formula, space group, case, functional, remark, result, observed
Cu27Pb2Sn24Sb4, C2/m, -, DFT-r2SCAN, -, density 8.20 g/cm³; energy above competing phases 37 meV/atom; cohesive energy 3.46 eV/atom; states at Fermi level 0.35 per eV per atom, -
K2Cu2ThS4, C2/m, -, DFT-r2SCAN, -, density 4.51 g/cm³; energy above competing phases 1 meV/atom; cohesive energy 4.45 eV/atom, -
LiWN2, P63/mmc, "neutral N vacancy, N-rich", DFT-r2SCAN, -, formation energy -1.05 eV, -
Rb2CoAs2O7, P-421m, -, r2SCAN+U, -, volume 17.5 Å³/atom, -
Ca3Ga, Pnma, -, DFT-r2SCAN, the magnetic order is undecided, largest atomic moment 0.09 μB; magnetisation 0.08 T; size of the spin polarisation at Fermi level 73 %, -
(100) Pd2AgAu3 surface, Amm2, slab: large, the study of adsorption in BEEF-vdW (on RPBE's structures), -, spread of the adsorption energy of OH over BEEF-vdW's ensemble 0.24 eV; spread of the adsorption energy of OOH over BEEF-vdW's ensemble 0.39 eV; spread of the adsorption energy of OH less that of OOH over BEEF-vdW's ensemble 0.16 eV, -
TmMoO4Br, C2/m, -, DFT-r2SCAN, 4f moments left out, net magnetic moment 0.00 μB/atom, -
K2Zr3N4Te, P4/nmm, -, DFT-r2SCAN, -, calculated band gap 0.45 eV, -
(101) FeNiPt2 surface, P4/mmm, -, DFT-r2SCAN, -, work function 4.79 eV, -
Cs2AgScCl6, Fm-3m, -, DFT-r2SCAN, -, electronic permittivity by r2SCAN 3.30, -
manganese(II) selenate, R-3, -, r2SCAN+U+rVV10, -, largest atomic moment 4.20 μB; magnetisation 0.00 T; lead of parallel spins over the best other order -69 meV per magnetic atom, "MnSeO4 (β, ZnSO4 type, Pnma): ordered moment 4.95 μB (for Mn, 5 K, neutron diffraction)"
(105) La4O5Te surface, I-4m2, -, DFT-r2SCAN, may be polar, surface energy 0.69 J/m2, -